Calculated properties

| Compound | Case | Functional | Remark | Result |
|---|---|---|---|---|
| gas-phase dissociation Hf(MeCp)(NMe2)2 → Hf(NMe2)2 + MeCp | - | ωB97M-V//ωB97X-D3(BJ) | not checked against measurements | bond dissociation energy at 0 K 4.12 eV |
| the reactant complex of the gas-phase protolysis Pt(acac)2 + CH3OH → Pt(CH3O)(acac) + Hacac | singlet; Hacac: acetylacetone (enol), acac: acetylacetonate | PBE0-D3(BJ)//ωB97X-D3(BJ) | not checked against measurements | enthalpy at 298 K relative to the separated reactants -28.2 kJ/mol |
| surface reaction cyclo[C(CH2CH3)CH2CH2CH2CHCH](ads) → cyclo[C(CH2CH3)CH2CH2CHCHCH](ads) + H(ads) on Mo(111) | - | harmonic transition-state theory on optB88-vdW//rev-vdW-DF2 | the same calculation in rev-vdW-DF2 missed its lab check on barriers | log10 of the forward rate constant in s⁻¹ (200 °C) 11.1; log10 of the forward rate constant in s⁻¹ (300 °C) 11.4; log10 of the forward rate constant in s⁻¹ (400 °C) 11.7; log10 of the backward rate constant in s⁻¹ (300 °C, per site at unit coverages) 6.0 |
| polar orthorhombic HfO2 containing Si on 3.12% of cation sites and uncompensated V_O on 3.12% of O sites | unstressed, one Hf31SiO62 SQS, uniform polarization inversion, SA-type oxygen displacement across the cation planes, Pbcm structure on the path | r2SCAN+rVV10 | this method missed its lab check; real films switch at far lower fields | intrinsic coercive field from the path's steepest slope (forward) 17.8 MV/cm; intrinsic coercive field from the path's steepest slope (backward) 18.1 MV/cm |
| aqueous [Ni(CN)(H2O)5]⁺ | octahedral, triplet, ligand bound by 1 C; ligand, in any protonation state: cyanide | ωB97M-V/SMD//B3LYP-D4 with no outer waters | - | Wiberg bond order from Ni to the ligand's C 0.40; lowest Wiberg bond order from Ni to water 0.14; highest Wiberg bond order from Ni to water 0.15 |
| melt-quenched amorphous InGaZnO4 (quench rate 3 K/ps) | O atom (bonded to 2 In and 1 Ga; 3.13 Å from the defect) at an O vacancy (charge 0; the missing O was bonded to 1 Ga and 3 Zn; nearest metals Ga at 1.6 Å, Zn at 1.8 Å, Zn at 1.8 Å, Zn at 3.1 Å and Ga at 3.4 Å) | r²SCAN | not checked against measurements; a learned potential made the glass; with the core hole its sign may differ | initial-state O 1s binding-energy shift (relative to its element's mean in the defect-free film) -0.50 eV; initial-state O 1s binding-energy shift (relative to the same atom without the defect) -0.14 eV |
| ZrN (100) surface, no adsorbates | etch step HF(g) → F (on 1 Zr) + H (on 1 N) (HF splitting its H-F bond, starting over Zr and N), 1.36 nm² slab cell | RPBE//r2SCAN+rVV10 | not checked against measurements; its electronic state is in doubt | reaction energy (from the separated reactants to the product) -1.21 eV |
| Ta(NH2)Br2* decomposition to TaBr2* and NH2* over the N-terminated (10-11) facet of epsilon-TaN | - | RPBE//rev-vdW-DF2 | - | activation barrier from the adsorbed reactant 0.66 eV |